With r²SCAN+U, we obtain for BaCu2(PO4)2 (P-1) an energy above hull of 1 meV/atom and a density of 4.70 g/cm³. Calculations on Ca5Ga2P6 (Pbam) with r²SCAN shifted to the HSE06 gap yield a computed onset above band gap of 0.68 eV, an onset of direct absorption at 10 per μm of 2.52 eV, a direct absorption at 589 nm of 6.5 per μm and an efficiency of an ideal solar cell 0.5 μm thick by direct absorption of 18.7 %. Calculations on Rh2InSi (Cmcm) with r2SCAN yield a field gradient Vzz (Rh) of 2.86 ×10²¹ V/m², a field gradient's asymmetry (Rh) of 0.92, a field gradient Vzz (In) of -6.12 ×10²¹ V/m², a field gradient's asymmetry (In) of 0.30, a quadrupole coupling size (In) of 114 MHz and a highest NQR line (In) of 18.9 MHz. With r²SCAN+U, we obtain for CoPt2O6 (P-31m) a site moments (Co) of 2.73 μB, a site moments (Pt) of 0.23 μB and a site moments (O) of 0.25 μB. Calculations on Zn2GaV3O8 (R-3) with HSE06 yield a computed least direct gap of 3.11 eV. Calculations on ScRh4In3 (I4/mmm) with r2SCAN yield a permittivity at 633 nm (ε1) of 5.3 and a permittivity at 633 nm (ε2) of 18. Calculations on C8H10I2 (C2/c) with r²SCAN+rVV10 shifted to the HSE06 gap yield a refractive index at 589 nm (at 18° from c) of 1.79, a refractive index at 589 nm (at 19° from a) of 1.82 and a refractive index at 589 nm (along b) of 1.98. With r²SCAN+rVV10, we obtain for Sn3SbAs2 (Fmm2) a reflectance (450 nm) of 70 %, a reflectance (550 nm) of 68 %, a reflectance (633 nm) of 63 % and a reflectance (650 nm) of 62 %.